Simulation summary

Crystal & Case & Method & Remark & Core-level Rh 3d5/2 binding energy (from the Fermi level, calibrated to one measured line) [eV] & Core-level Rh 3d5/2 binding-energy shift (relative to the substrate's own line) [eV] \\
\hline
bare Rh(111) & surface Rh atom (bonded to 9 Rh, and to W of the adsorbate; 0.2 Å above the adsorbate-free surface's top heavy atom) beside the adsorbed product of the step WF5* → WF4* + F* (earlier: WF6 dissociates at its bond to F), coverage 1.01 per nm² & PBEsol ΔSCF on r2SCAN+rVV10 geometries & its lab check passed, but had no case like this; the product may have lower forms & 307.74 & 0.53 \\